Crystal & Space group & Theory & Result \\
\hline
tantalum diphosphide & P6/mmm & SCAN & N(E) within ~0.2 eV of E$_F$ 0.582 states/eV per atom; ⟨v$_F$⟩ 7.525 10⁵ m/s \\
molybdenum monoboride & P-6m2 & PBEsol & N(E) within ~0.2 eV of E$_F$ 0.888 states/eV per atom; ⟨v$_F$⟩ 4.211 10⁵ m/s; ħω_p (directional average) 7.021 eV; intraband plasma energy for polarisation parallel to the basal plane 6.412 eV; unscreened plasma frequency along c 8.102 eV; directionally averaged resistivity–mean free path product 5.250 10⁻¹⁶ Ω m² \\